{"formula": "ordered Ga0.875Al0.125As", "sg": "No. 216", "case": "Gd substituting for Ga, ordered alloy, 24g site, 4 As neighbours at a mean 2.46 Å", "xc": "hybrid DFT (HSE06)", "r_min(Gd–As), charge state q = 0 [Å]": 2.73, "distance of the Gd atom from the lattice site, charge 0 [Å]": 0.17}